Simulation summary

formula  space group  method  remark  directionally averaged hole effective mass (harmonic mean) [m₀]
YAgO2  #194  PBEsol  doubtful  1.400